Ca3Dy2Ge3O12 [Ia-3d] | r2SCAN | enthalpy of formation: -2.92 eV atom⁻¹
NaCl-type AgF | r2SCAN | enthalpy of formation: -1.14 eV atom⁻¹ [measured: formation enthalpy -206 kJ/mol (cubic, 298 K)]
triclinic B1 Bi3 Ge5 O18 Te1 [P1] | r²SCANh | enthalpy of formation: -1.65 eV atom⁻¹
orthorhombic Cs2 Ge1 O3 [Cmcm] | HSE06 | enthalpy of formation: -1.71 eV atom⁻¹
orthorhombic Mn2 Sc1 [Cmcm] | r2SCAN | enthalpy of formation: -0.13 eV atom⁻¹
WMoO6 [P-6] | r²SCAN+U | enthalpy of formation: -1.96 eV atom⁻¹
tetragonal Ba1 Li2 Ru1 Si1 [P4/nmm] | r2SCAN | enthalpy of formation: -0.33 eV atom⁻¹
monoclinic Cd23 Pt1 Se24 [C2/m] | HSE06 | enthalpy of formation: -0.59 eV atom⁻¹
tetragonal Ho1 O4 Pa1 [P4₂/mmc] | r2SCAN | enthalpy of formation: -4.05 eV atom⁻¹
tetragonal Ga2 Ge1 Mg1 N4 [I4̄2m] | r2SCAN | enthalpy of formation: -0.66 eV atom⁻¹
monoclinic Li5 Nb1 O5 [C2/m] | r2SCAN | enthalpy of formation: -2.46 eV atom⁻¹
Ba2Sc8Mg6Zr8PdC11 [R-3m] | r2SCAN | enthalpy of formation: -0.63 eV atom⁻¹
orthorhombic F5 Rb1 Si1 [P2₁2₁2₁] | r²SCAN+rVV10 | enthalpy of formation: -3.44 eV atom⁻¹
hexagonal As4 C16 Hf15 Ti4 [P6₃mc] | r²SCAN+rVV10 | enthalpy of formation: -1.00 eV atom⁻¹
tetragonal Hf4 Sc1 Te4 [I4/m] | PBEsol | enthalpy of formation: -0.70 eV atom⁻¹
tetragonal Be5 Pd2 Rh4 [I4mm] | r2SCAN | enthalpy of formation: -0.58 eV atom⁻¹